Task: estimate the rev-vdW-DF2 result for SiHI<sub>2</sub> on Co/Si-terminated CoSi(100) in the presence of preadsorbed iodine (5.1 × 10¹⁴ atoms/cm²) (surface cell area 1.17 nm²) (remark: the layer rearranges into a higher form than its reference, and a lower one may exist; the search may have missed a lower arrangement of the layer).
Answer: shortest bond from adsorbate Si to surface Co 2.29 Å, shortest bond from adsorbate Si to surface Si 2.78 Å, longest I-Si bond length within the adsorbate 2.53 Å and Si-H bond length within the adsorbate 1.51 Å